First-principles data

With PBE, we obtain for tetragonal MnAlSi [#107] an E_f of -0.39 eV/atom.

Calculations on rhombohedral FeCl3 [#148] with PBE yield an E_f of -0.77 eV/atom. Experimentally, FeCl3 (R-3) has a formation enthalpy of -399.5 kJ/mol, or -1.035 eV/atom (molysite, 298.15 K).

With r2SCAN+rVV10, we obtain for KO3 [I4/mcm] an E_f of -0.72 eV/atom. Measurements on it find a formation enthalpy of -62.2 kcal/mol (298 K).

Calculations on tetragonal Zr2Si [#140] with PBE yield an E_f of -0.79 eV/atom. Measurements on it find a formation enthalpy of -50 kcal/mol (CuAl2 type, 298 K).